[optB88-vdW//rev-vdW-DF2] the reaction CH3CH(CH3)OH* → CH3CH(CH2)OH* + H* on Mo(110) precovered with 2.3 (Cp) per nm², 1.75 nm² cell (remark: the same calculation in rev-vdW-DF2 missed its lab check on clean surfaces' barriers; the clean surface's cell may differ in width): coverage-induced shift of the transition-state energy from its clean-surface value, both relative to the gas phase = 0.23 eV
[r2SCAN+rVV10//rev-vdW-DF2] dissociation of adsorbed HCOOH into adsorbed CHOH and O on PF3-precovered Rh(111) (3.0 PF3 per nm²), simulation cell of 1.01 nm² in the surface plane (remark: the same calculation in rev-vdW-DF2 missed its lab check on clean surfaces' barriers; the barrier may be too high, as the path starts above the reactants' lowest state; the slab's lower magnetic state isn't used; the clean surface's value is doubtful): coverage-induced shift of the transition-state energy from its clean-surface value, both relative to the gas phase = -0.08 eV
[rev-vdW-DF2] surface reaction HCOOH* → COOH* + H* on the (0001) face of ruthenium at an initial methylcyclopentadienyl (MeCp) coverage of 1.9 nm⁻², simulation cell of 1.59 nm² in the surface plane (remark: this method missed its lab check on clean surfaces' barriers; the clean surface's cell may differ in width): coverage-induced shift of the transition-state energy from its clean-surface value, both relative to the gas phase = 0.03 eV
[RPBE//rev-vdW-DF2] reaction Ir(C2H4)2(acac)* → Ir(C2H4)2* + acac* on Ir(211) precovered with 7.7 NH per nm², 1.82 nm² cell, acac: acetylacetonate (remark: the barrier may be far too high, as the path may not begin at the reactant's lowest pose; DFT didn't follow the whole path; it binds differently on the clean surface): coverage-induced shift of the transition-state energy from its clean-surface value, both relative to the gas phase = 3.51 eV